Simulation summary

Formula	Space group	Method	Bulk modulus [GPa]
BiSb3SeTe5	Cm, #8	PET-MAD-S 1.6+D3(BJ) (machine-learned potential)	28